Formula  Symmetry  Theory  Formation enthalpy [eV/atom]
PbMn13SeS13  P1  HSE  -1.09